Calculated properties

formula & space group & method & infrared intensity sum [km/mol] & frequency of the highest polar LO mode [cm⁻¹] \\
\hline
CaSbO3 & R3 & r2SCAN meta-GGA & 4294 & 707 \\